According to r2SCAN+rVV10, the reaction [C4H9S]* + HfCl4 → Cl* + [C4H9S]HfCl3 at a full inhibitor layer of butanethiol (bound by BuSH → C4H9S* + ½ H2; 5.9 per nm²), less one molecule per cell, on Cu(100) (clean surface) (lateral cell area: 1.01 nm²) (remark: not checked against measurements; the reference layer relaxed to a lower form) has a reaction energy (from the separated reactants to the adsorbed products) of -0.22 eV and a reaction energy (from the separated reactants to the separated products) of 0.72 eV. According to transition-state theory on HSE06-D3(BJ)//r2SCAN+rVV10, the reaction O-H* + Hf(MeCp)2Me2 → O-Hf(MeCp)Me2* + MeCpH (Hf(MeCp)2Me2 = dimethylbis(methylcyclopentadienyl)hafnium) at a full inhibitor layer of acetylacetone (enol) (bound by Hacac + OH* → C5H7O2* + H2O; 3.3 per nm²) on amorphous HfO2 with 6.7 OH per nm² (1.19 nm² cell, gas at 10 Pa) (remark: not checked against measurements; from a constrained structure, not a true saddle; one patch of a glass that a learned potential made; the final products' energy is unknown; with estimated vibrations) has a log10 of the net rate per site in s⁻¹, ignoring competing reactions (150 °C) of -52.4, a log10 of the net rate per site in s⁻¹, ignoring competing reactions (250 °C) of -42.9 and a log10 of the net rate per site in s⁻¹, ignoring competing reactions (350 °C) of -36.4. At the transition-state theory on rev-vdW-DF2//r2SCAN+rVV10 level, the reaction N-H* + HfCp(NMe2)3 → N-Hf(C5H5)(NMe2)2* + HNMe2 (HfCp(NMe2)3 = (cyclopentadienyl)tris(dimethylamido)hafnium) on β-Si3N4(0001) with Cl and NH coverages of 6.0 and 6.0 nm⁻² (cell footprint 1.50 nm², gas pressure set to 10 Pa) (remark: this method missed its lab check on sticking probabilities; a higher saddle may lie on the way; an unconfirmed saddle; an upper limit; with estimated vibrations) shows a log10 of the rate constant of the reaction from the adsorbed state in s⁻¹ (250 °C) of -23.7. According to transition-state theory on ωB97M-V//r2SCAN+rVV10, H2 adsorbed on a full inhibitor layer of butyltrihydroxysilane (bound by Si(nBu)(OH)3 + OH* → SiC4H11O3* + H2O; 3.6 per nm²) on a-Al2O3 slab with 7.2 surface OH per nm² (cell footprint 1.11 nm², gas pressure set to 10 Pa) (remark: r2SCAN+rVV10 missed its lab check on layers' densities and losses; one patch of a glass that a learned potential made; the slab has a lower form) has a log10 of the equilibrium fractional coverage by the intact molecule, ignoring reactions (250 °C) of -7.4. According to transition-state theory on ωB97M-V//r2SCAN+rVV10, the reaction Mo(CO)3(cht·H)* + H2 → MoH(CO)3(cht·H)* + H* (with that H on an atom that held the fragment) on methylated amorphous SiO2 (a model of SiOCH), with 2.8 Si-CH3 and 1.4 OH per nm², carrying the product of O-H* + Mo(cht)(CO)3 → O-Mo(CO)3(cht·H)* (cell footprint 1.45 nm², gas pressure set to 10 Pa) (remark: not checked against measurements; a by-product's leaving isn't counted; a higher saddle may lie on the way; a product has no bond to the surface, and might desorb; one patch of a glass that a learned potential made; other bonds change too; the precursor's own reaction is doubtful; the product can fall back, so it assumes a further step that takes 1 s; the slab may have a lower form; with estimated vibrations) has a log10 of the net rate per site in s⁻¹, ignoring competing reactions (150 °C) of -15.6, a log10 of the net rate per site in s⁻¹, ignoring competing reactions (250 °C) of -14.9, a log10 of the net rate per site in s⁻¹, ignoring competing reactions (350 °C) of -14.4 and a log10 of the net rate per site in s⁻¹, ignoring competing reactions (450 °C) of -14.1. At the transition-state theory on r2SCAN+rVV10 level, (1-ethyl-1,4-cyclohexadiene)(ethylbenzene)ruthenium adsorbed on (0001) surface of wurtzite CoO bearing 5.7 bridging OH groups per square nanometre, representing cobalt native oxide (cell footprint 1.40 nm², gas pressure set to 10 Pa) (remark: not checked against measurements; crowded by its periodic images) shows a log10 of the equilibrium fractional coverage by the intact molecule, ignoring reactions (250 °C) of -5.0. At the transition-state theory on rev-vdW-DF2//r2SCAN+rVV10 level, the reaction MoOCl4 → MoCl4* + O* on Ru(10-10) (clean surface) (cell footprint 0.92 nm², gas pressure set to 10 Pa) (remark: this method missed its lab check on sticking probabilities; a bond of the adsorbed molecule is much longer than in the gas; a higher saddle may lie on the way; its electronic state is in doubt; r2SCAN+rVV10's magnetism here may be an artefact; with estimated vibrations) shows a log10 of the rate constant of the reaction from the adsorbed state in s⁻¹ (250 °C) of 7.6. At the transition-state theory on optB88-vdW//r2SCAN+rVV10 level, the reaction Mo(cht)(CO)3 → C10H7MoO3* + H* (by C-H scission; Mo(cht)(CO)3 = tricarbonyl(cycloheptatriene)molybdenum) at a full inhibitor layer of butanethiol (bound by BuSH → C4H9S* + ½ H2; 6.1 per nm²) on W(110) (clean surface) (cell footprint 1.48 nm², gas pressure set to 10 Pa) (remark: not checked against measurements; from a constrained structure, not a true saddle; its electronic state is in doubt; the final products' energy is unknown; the inhibitors move aside, over an unknown barrier; with estimated vibrations) shows a log10 of the net rate per site in s⁻¹, ignoring competing reactions (150 °C) of -88.1, a log10 of the net rate per site in s⁻¹, ignoring competing reactions (250 °C) of -72.2 and a log10 of the net rate per site in s⁻¹, ignoring competing reactions (350 °C) of -61.3. At the rev-vdW-DF2//r2SCAN+rVV10 level, the reaction Ru(EtCp)2 → C14H17Ru* + H* (by C-H scission, on the surface's metal atoms; Ru(EtCp)2 = bis(ethylcyclopentadienyl)ruthenium) at a full inhibitor layer of 1-octanethiol (bound by OctSH → C8H17S* + ½ H2; 5.6 per nm²), less one molecule per cell, on clean TiN(100) (lateral cell area: 1.78 nm²) (remark: not checked against measurements; from a constrained structure, not a true saddle; the reference layer relaxed to a lower form) shows a transition-state energy (relative to the separated reactants) of 2.79 eV, an activation barrier (from the adsorbed state) of 3.31 eV and a shift of the transition-state energy by the inhibitor (inhibited less uninhibited surface, each at its best site) of 2.31 eV. At the rev-vdW-DF2//r2SCAN+rVV10 level, the reaction Si-H* + Ge2H6 → Si-GeH3* + GeH4 on Si(110), with one H on each top Si atom (1.25 nm² cell) (remark: not checked against measurements) shows a reaction energy (from the separated reactants to the separated products, with the product in its lowest form found) of -0.07 eV. According to ωB97M-V//r2SCAN+rVV10, tricarbonyl(2,3-dimethylbutadiene)ruthenium adsorbed on (0001) facet of wurtzite-type ZnO bearing 5.6 bridging hydroxyl (OH) groups per square nanometer (lateral cell area: 1.08 nm²) (remark: not checked against measurements; a lower, reacted state exists; the polar slab has an unscreened field) has a molecular adsorption energy (negative if bound) of -0.84 eV. According to transition-state theory on optB88-vdW//r2SCAN+rVV10, HfCl4 adsorbed on a full inhibitor layer of (dimethylamino)trimethylsilane (bound by SiMe3(NMe2) → SiC5H14N* + ½ H2; 1.9 per nm²), less one molecule per cell, on Ir(111) (clean surface) (cell footprint 1.59 nm², gas pressure set to 10 Pa) (remark: not checked against measurements; with estimated vibrations) has a log10 of the equilibrium fractional coverage by the intact molecule, ignoring reactions (250 °C) of 0.0. At the transition-state theory on optB88-vdW//r2SCAN+rVV10 level, the reaction GeCl4 → GeCl3* + Cl* (opening one of the surface's Si-Ge bonds) on dimerized (100) face of Si0.5Ge0.5 (2×1 reconstruction, every dimer atom singly H-terminated) (cell footprint 1.22 nm², gas pressure set to 10 Pa) (remark: r2SCAN+rVV10 missed its lab check on sticking probabilities; a lower path may exist; an upper limit; one random arrangement of the alloy; other bonds change too; the product can fall back, so it assumes a further step that takes 1 s; the product may have a lower form; with estimated vibrations) shows a log10 of the net rate per site in s⁻¹, ignoring competing reactions (150 °C) of -12.9, a log10 of the net rate per site in s⁻¹, ignoring competing reactions (250 °C) of -12.8, a log10 of the net rate per site in s⁻¹, ignoring competing reactions (350 °C) of -12.8 and a log10 of the net rate per site in s⁻¹, ignoring competing reactions (450 °C) of -12.7. According to transition-state theory on optB88-vdW//r2SCAN+rVV10, the reaction MoOF4 → MoF4* + O* at a full inhibitor layer of acetic acid (bound by AcOH → C2H3O* + O* + ½ H2; 3.9 per nm²) on Mo(110) (clean surface) (cell footprint 1.54 nm², gas pressure set to 10 Pa) (remark: not checked against measurements; no saddle was found; the product can fall back, so it assumes a further step that takes 1 s; the products lie above the transition state; with estimated vibrations) has a log10 of the net rate per site in s⁻¹, ignoring competing reactions (250 °C) of -1.8, a log10 of the net rate per site in s⁻¹, ignoring competing reactions (400 °C) of -3.1 and a log10 of the net rate per site in s⁻¹, ignoring competing reactions (550 °C) of -4.9. At the r2SCAN+rVV10 level, the reaction Ru(EtCp)2 → C14H17Ru* + H* (by C-H scission; Ru(EtCp)2 = bis(ethylcyclopentadienyl)ruthenium) at a full inhibitor layer of acetic acid (bound by AcOH + OH* → C2H3O2* + H2O; 3.8 per nm²) on disordered RuO2 layer on Ru(0001), with 3.8 OH per nm² (a model of ruthenium's native oxide) (1.57 nm² cell) (remark: not checked against measurements; an unconfirmed saddle; one patch of a glass that a learned potential made) shows a transition-state energy (relative to the separated reactants) of 0.69 eV, an activation barrier (from the adsorbed state) of 1.88 eV and a shift of the transition-state energy by the inhibitor (inhibited less uninhibited surface, each at its best site) of 1.11 eV. At the optB88-vdW//r2SCAN+rVV10 level, the reaction Mo(C6H6)* + H2 → MoH(C6H6·H)* on AlN(0001), with NH2 on three in four of the top Al atoms and NH3 on the rest, carrying the product of Mo(C6H6)2 → Mo(C6H6)* + C6H6 (lateral cell area: 1.00 nm²) (remark: not checked against measurements; the polar slab has an unscreened field; the precursor's own reaction is doubtful) shows a reaction energy (from the separated reactants to the adsorbed products) of -0.37 eV.